Computed values

compound	case	functional	remark	result
SiClN(CH3)2* → N(CH3)2* + SiCl* on Si-terminated NbSi2(10-12)	-	RPBE//rev-vdW-DF2	not checked against measurements	reaction energy with each species adsorbed separately -0.40 eV
Pt (111), bare	reaction RuCpEt(CO)2 → Ru(C5H5)Et(CO)* + CO* (RuCpEt(CO)2 = dicarbonyl(cyclopentadienyl)(ethyl)ruthenium), slab cell with a surface area of 1.07 nm²	optB88-vdW//r²SCAN+rVV10	not checked against measurements; its electronic state is in doubt	reaction energy before product desorption, relative to the separated reactants, with the surface annealed -2.59 eV